the reaction MoO(C6H6)* → Mo(C6H6)* + O* on Mo(110); r²SCAN+rVV10//rev-vdW-DF2 (remark: this method puts whole depositions too far uphill); reaction energy with each species adsorbed separately: -0.14 eV